DFT results

A Ca-on-Ti antisite (Ca_Ti) in Ca₂Ti₃O₈ [#12] (4h site at (0, 0.27, 0.5), under the most favorable growth conditions for the defect) was studied in r2SCAN with HSE06 band edges (remark: further charges may be stable), where its formation energy with Fermi level in mid gap equals 2.34 eV.
An As-on-P antisite (As_P) in Cd₂Sn₂AsP₃ [#5] (4c site (0.25, 0.26, 0.74), most favorable growth conditions for this defect) was studied in r2SCAN+rVV10 with HSE06 band edges, where its formation energy with Fermi level in mid gap equals 0.00 eV.